Simulation summary

## Ti3IrN (Pm-3m)
r²SCAN results
average net Bader charge per Ti atom: 1.53 e
average net Bader charge per Ir atom: -2.65 e
average net Bader charge per N atom: -1.95 e

## Cs3Na2PuCl9 (P-3m1, trigonal)
r2SCAN+rVV10 results
enthalpy of formation: -2.26 eV per atom

## Ti2V4Al3 (C2/m, monoclinic)
r²SCAN results
V_zz at the Ti nucleus: -2.95 ×10²¹ V/m²
asymmetry parameter η of the Ti EFG tensor: 0.13
Ti quadrupolar coupling constant C_Q (absolute value): 17.6 MHz
maximum titanium nuclear quadrupole resonance (NQR) frequency: 3.77 MHz

## Na2CeVF8 (P2/m, monoclinic)
r2SCAN+U results
electron band mass: 6.50 m0

## FeU2S5 (C2/c, monoclinic)
r2SCAN shifted to the HSE06 gap results
RI at 589 nm (vibration direction 39° from a): 3.69
refractive index n_b at 589 nm: 3.70
refractive index n for 589 nm light polarised at 47° to the c axis: 4.55

## BaAu2Si2 (P4/nmm)
r²SCAN results
real part of the dielectric function at 633 nm: -2.9
imaginary permittivity ε″ at 633 nm: 13

## monoclinic BaBiO3 (C2/m)
r²SCAN results
pressure derivative of the band gap: 2.0 meV/GPa
calculated volume deformation potential of the band gap a_V: -0.24 eV
calculated change in the smallest direct energy gap per unit volumetric strain: -1.31 eV
modulus of hydrostatic compression: 118 GPa
expt.: bulk modulus 157 GPa (high-pressure X-ray diffraction)

## SnTe3 (P4/nmm)
r2SCAN+rVV10 results
modulus of rigidity: 11.9 GPa
E: 33.1 GPa
ν: 0.39
mass per unit volume: 6.58 g/cm3
modulus of hydrostatic compression: 47.8 GPa
elastic anisotropy (universal index): 8.4